HgCaCl2 (R-3m, No. 166) was studied in r²SCAN+rVV10, where its heat of formation equals -1.99 eV per atom.